Calculations on Pb₃S₄Sn (Pm3̄m) with revPBE (remark: doubtful: it includes the strain energy of another functional's geometry) yield an energy of mixing from PbS and SnS in the Fm-3m structure of 4.934 meV/atom.